PBEsol gives orthorhombic PtNiSi₂ in #31 a density of states within about 0.2 eV of the Fermi level of 0.267 states/eV per atom.